Within PBE, a Ni_V⁰ center in VNiSi (space group F-43m, No. 216) (24-atom cell) is found to have an average outward relaxation of the first-neighbor shell around the defect of 0.098 Å and a largest host-atom relaxation distance of 0.098 Å. A V_Ti⁰ center (site 3 of 3) in ordered TiGe0.5Si1.5 (space group C222, No. 21) (24-atom cell) was studied in PBEsol, where its average outward relaxation of the first-neighbor shell around the defect equals -0.052 Å and its largest host-atom relaxation distance equals 0.139 Å. Within PBE, a V_N⁰ center (site 3 of 4) in ordered In0.25Al0.75N (space group Pm, No. 6) (32-atom cell) is found to have an average outward relaxation of the first-neighbor shell around the defect of 0.016 Å and a largest host-atom relaxation distance of 0.393 Å. A V_Sb⁰ center (8-fold site) in CuHf2Sb3 (space group P-4m2, No. 115) (24-atom cell) was studied in PBE, where its average outward relaxation of the first-neighbor shell around the defect equals -0.018 Å and its largest host-atom relaxation distance equals 0.090 Å. Within r2SCAN, a V_Si⁰ center (site 11 of 11) in GeSi11 (space group Cm, No. 8) (36-atom cell) is found to have an average outward relaxation of the first-neighbor shell around the defect of -0.113 Å and a largest host-atom relaxation distance of 0.146 Å. A Ni_Pt⁰ center in Hf2PtNiGe2 (space group P-4m2, No. 115) (24-atom cell) was studied in r2SCAN, where its average outward relaxation of the first-neighbor shell around the defect equals -0.071 Å and its largest host-atom relaxation distance equals 0.076 Å. A neutral As vacancy (site 1 of 5) in In4AlAs5 (space group Cm) (30-atom cell) was studied in PBE, where its average outward relaxation of the first-neighbor shell around the defect equals -0.316 Å and its largest host-atom relaxation distance equals 0.446 Å. Within PBEsol, a neutral O vacancy (next to 6 Li and 1 Ti) in Li8TiO6 (space group P63cm) (30-atom cell) is found to have an average outward relaxation of the first-neighbor shell around the defect of 0.112 Å and a largest host-atom relaxation distance of 0.138 Å.